First-principles data

Calculations on SnCo8 (I4/mmm) with r²SCAN yield a minimum Co–Co interatomic distance of 2.38 Å and a shortest Co–Sn distance of 2.65 Å. Calculations on Ba3OTe2 (Pnma) with r2SCAN+rVV10 yield a shortest Ba–O distance of 2.45 Å and a shortest Ba–Te distance of 3.45 Å. Calculations on Ba5MgAu2 (I4/mcm) with r²SCAN yield a shortest Ba–Au distance of 3.41 Å and a shortest Ba–Mg distance of 3.92 Å. Calculations on PuNiCdO6 (C2/c) with r2SCAN+U yield a shortest Ni–O distance of 1.88 Å, a shortest Pu–O distance of 1.94 Å and a shortest Cd–O distance of 2.26 Å. With r²SCAN, we obtain for Al7Ga4Zn (P-3m1) a shortest Zn–Al distance of 2.75 Å, a minimum Al–Al interatomic distance of 2.81 Å and a shortest Ga–Al distance of 2.83 Å. With r2SCAN+rVV10, we obtain for EuCsSiS4 (P212121) a shortest Si–S distance of 2.10 Å, a shortest Eu–S distance of 2.83 Å and a shortest Cs–S distance of 3.45 Å. Calculations on Sn4IrNi3Ca2 (P-4m2) with r²SCAN yield a shortest Ni–Sn distance of 2.50 Å, a shortest Ir–Sn distance of 2.60 Å and a shortest Ca–Sn distance of 3.29 Å. With r²SCAN, we obtain for Zn5Co3 (Fmmm) a minimum Zn–Zn interatomic distance of 2.52 Å, a minimum Co–Co interatomic distance of 2.53 Å and a shortest Co–Zn distance of 2.53 Å.